r2SCAN+rVV10 predicts that PaHI2 (R3m) has a layer thickness between outermost nuclei of 4.48 Å, a layer strain when freed of 0.0 %, a layer spacing in the crystal of 7.95 Å and a shortest contact between layers of 4.17 Å.
r2SCAN+U+rVV10 predicts that MnVBr4 (P2/m) has a layer thickness between outermost nuclei of 3.05 Å, a layer strain when freed of 0.0 %, a layer spacing in the crystal of 6.23 Å and a shortest contact between layers of 3.87 Å.